Computed values

Ga2AlInP3Sb (Pm) was studied in r²SCAN, where its Al–neighbour distance averaged over the 4 closest atoms equals 2.471 Å and its Ga–neighbour distance averaged over the 4 closest atoms equals 2.485 Å.